First-principles data

According to r²SCAN, rhombohedral H2HfTeO6 (R-3, rhombohedral) has a length of lattice vector a of 4.638 angstrom, a cell length c of 14.50 angstrom, a calculated density of 7.452 g/cm3 and a mean distance to the closest neighbouring atom of 1.559 angstrom.
According to GGA-PBE, monoclinic MgZn3Cd2O6 (Cm, monoclinic) (-2% equibiaxial strain in (100)) has a length of lattice vector a of 12.75 angstrom, a b of 3.328 angstrom, a cell length c of 7.870 angstrom, a calculated density of 5.539 g/cm3, a mean distance to the closest neighbouring atom of 2.024 angstrom and a shortest Cd nearest-neighbour distance of 2.194 angstrom.
At the GGA-PBEsol level, cubic PtNiSi (F-43m, cubic) shows a length of lattice vector a of 5.546 angstrom, a calculated density of 10.98 g/cm3 and a mean distance to the closest neighbouring atom of 2.401 angstrom.
According to PBE+D3(BJ), tetragonal Ca2CdSnCl8 (P4mm, tetragonal) has a length of lattice vector a of 4.974 angstrom, a cell length c of 13.24 angstrom, a calculated density of 3.016 g/cm3, a mean distance to the closest neighbouring atom of 2.702 angstrom, a shortest Ca nearest-neighbour distance of 2.640 angstrom and a distance from Ca to its farthest first-shell neighbor of 3.517 angstrom.